| crystal | system | theory | remark | result |
|---|---|---|---|---|
| CH3I adsorbed on Si/Ti-terminated C54-TiSi2(131) (axes a < b < c) | - | detailed balance with unit sticking on RPBE//rev-vdW-DF2 | the same calculation in rev-vdW-DF2 missed its lab check on binding energies | log10 of the desorption rate constant in s⁻¹ (200 °C) 11.0; log10 of the desorption rate constant in s⁻¹ (300 °C) 11.7; log10 of the desorption rate constant in s⁻¹ (400 °C) 12.1 |
| clean (001) facet of m-ZrO2 | etch step CF3I(g) → CF3 (on 1 O and 1 Zr) + I (on 2 Zr), with the surface's O-Zr formed (CF3I breaking its C-I bond), 1.07 nm² cell | RPBE//r2SCAN+rVV10 | not checked against measurements; the surface is metastable, as it has a lower form | adsorption energy before reaction (negative if bound) 0.21 eV; reaction energy (from the separated reactants to the product) -0.96 eV |